DFT results

* dissociation of adsorbed CHCCHC into 2 adsorbed CHC on Ru(0001): harmonic transition-state theory on rev-vdW-DF2 (remark: this method missed its lab check on barriers) 200 °C forward rate constant, log10(k/s⁻¹) 1.1, 300 °C forward rate constant, log10(k/s⁻¹) 3.3, 400 °C forward rate constant, log10(k/s⁻¹) 4.8, log10 kb (s⁻¹ per site, unit coverages) at 300 °C 2.1
* conversion of adsorbed CH3C(CH2)CH2 and adsorbed oxygen into adsorbed CH3C(CH)CH2 and adsorbed OH on Mo(321): harmonic transition-state theory on RPBE//rev-vdW-DF2 log₁₀(k1/s⁻¹), forward step, per site with θ = 1 for each adsorbed reactant, T = 200 °C -3.8, log₁₀(k1/s⁻¹), forward step, per site with θ = 1 for each adsorbed reactant, T = 300 °C -1.0, log₁₀(k1/s⁻¹), forward step, per site with θ = 1 for each adsorbed reactant, T = 400 °C 1.0, log10 kb (s⁻¹ per site, unit coverages) at 300 °C 2.8
* the reaction C2H5* → C2H4* + H* on Rh(211): harmonic transition-state theory on optB88-vdW//rev-vdW-DF2 (remark: the same calculation in rev-vdW-DF2 missed its lab check on barriers) 200 °C forward rate constant, log10(k/s⁻¹) 11.1, 300 °C forward rate constant, log10(k/s⁻¹) 11.4, 400 °C forward rate constant, log10(k/s⁻¹) 11.6, log10 kb (s⁻¹ per site, unit coverages) at 300 °C 7.5
* CCH2CH2CCCH2CHC* dissociation into CCH2CH2C* and CCH2CHC* on O-precovered Ir(211) (3.7 O/nm²), in-plane cell area 1.09 nm²: harmonic transition-state theory on rev-vdW-DF2 (remark: this method missed its lab check on clean surfaces' barriers; the layer rearranges into a higher form than its reference, and a lower one may exist) 200 °C forward rate constant, log10(k/s⁻¹) 3.4, 300 °C forward rate constant, log10(k/s⁻¹) 5.0, 400 °C forward rate constant, log10(k/s⁻¹) 6.2